Simulation summary

La2Ga2TeSe3 [Pm] by HSE06 => computed minimum direct band gap 1.506 eV
ScHfGa6 [P4/mmm] by PET-OMat-S (machine-learned potential) => elastic modulus C44 33.31 GPa, ν (Hill average) 0.317, vL (polycrystal) 4.125 km s⁻¹, polycrystalline shear wave velocity 2.135 km s⁻¹, Debye temperature ΘD from the average sound velocity 274.3 K
LuCo4Au [F-43m] by r2SCAN+rVV10 => ΔHf -0.2 eV/atom
MoSiGe [P3212] by PBEsol+DMFT => largest long-lived d-shell local moment in the paramagnetic state 0.000 μB, maximum equal-time d-shell moment 1.697 μB
Ru2PtIn [I4/mmm] by LDA => density of states within about 0.2 eV of the Fermi energy 0.957 states/eV per atom, average band velocity magnitude at EF 3.097 10⁵ m/s
SnGe2 [P-3m1] by LDA => atomic volume 25 Å³ per atom
W3Sn [Pm-3n] by rev-vdW-DF2 => density of states within about 0.2 eV of the Fermi energy 0.502 states/eV per atom
La2Rh3Ge [R-3m] by PET-OMat-S (machine-learned potential) (remark: without LO-TO splitting) => highest Γ-point phonon frequency 238 cm⁻¹
15R-zinc sulfide [R3m], +3.6% uniaxial strain along [11-20], other dimensions held by Stillinger-Weber (force field) => E(ε) − E(0) 8.266 meV atom⁻¹, uniaxial stress σ (positive in tension) 3.893 GPa
Co4HfNbSi4 [Cmmm], +0.8% uniaxial strain along [100] by HSE06 => lowest q = 0 optical phonon frequency ν_opt (minus sign if imaginary) 123.0 cm⁻¹
rock-salt MgSe [Fm-3m], -1% biaxial strain in the (001) plane by SCAN0 => computed electronic band gap 3.7 eV; vs experimental value: unstrained MgSe (zinc blende, F-43m): band gap 4.05 eV (300 K)
ZrRuNiSi2 [I-4m2] by LAK => atomic volume 15 Å³ per atom